First-principles data

AlIn$_3$Y$_{12}$ [P4/mmm] | r2SCAN | formation energy per atom: -0.30 eV per atom
In$_3$Ag$_2$RhLa$_3$ [P-62m] | r2SCAN | formation energy per atom: -0.60 eV per atom
CeCaLi$_2$Te$_4$ [P2/m] | r²SCAN+rVV10 | formation energy per atom: -1.40 eV per atom
AlPt$_3$Y$_2$ [P6$_3$/mmc] | r2SCAN | formation energy per atom: -1.25 eV per atom
Sr2Ga3Al5 [P-4m2] | r2SCAN | formation energy per atom: -0.36 eV per atom
Ca12Cu6Ga [Im-3] | r2SCAN | formation energy per atom: -0.08 eV per atom
Ga$_3$CoHf$_4$ [Pmm2] | r2SCAN | formation energy per atom: -0.49 eV per atom
PuRb$_2$I$_4$Cl$_2$ [P-1] | r²SCAN+rVV10 | formation energy per atom: -1.70 eV per atom
Zn$_2$AuAg [Cm] | r2SCAN | formation energy per atom: -0.13 eV per atom
PaTlOS$_2$ [P4/mmm] | r2SCAN | formation energy per atom: -2.01 eV per atom
MgFe3Al9 [C2/m] | r2SCAN | formation energy per atom: -0.17 eV per atom
MgBa$_2$Sb$_2$ [Cmc2$_1$] | r²SCAN+rVV10 | formation energy per atom: -1.16 eV per atom
RhLi$_2$ [P6/mmm] | r2SCAN | formation energy per atom: -0.13 eV per atom
cesium ferrate [Pnma] | r²SCAN+U | formation energy per atom: -1.42 eV per atom
CeAuO [P4/nmm] | r2SCAN | formation energy per atom: -2.37 eV per atom
DyKS$_2$ [R-3m] | r²SCAN+rVV10 | formation energy per atom: -2.21 eV per atom